LiVSe2(11-20) slab in R3m, 10.1-Å-thick slab by DFT (r2SCAN) => ionization potential 4.89 eV
Ti6InBi in Amm2 by vdW-DF-cx => density of states within about 0.4 eV of the Fermi level 1.311 states/eV per atom
ZrTaC2 in P3m1, Pb substituting for Ta (site 2 of 3), 1 in 9 by SG4 => density of states within about 0.4 eV of the Fermi level 0.285 states/eV per atom
LaBrI2 in P21/m by DFT (r2SCAN) => hole mass (harmonic mean over directions) 0.756 m_e